DFT results

At the r²SCAN+SOC level, orthorhombic Ba₂Pd₄SbBi₃ in C222 shows a DOS near E_F (about ±0.4 eV) of 0.513 states/eV per atom.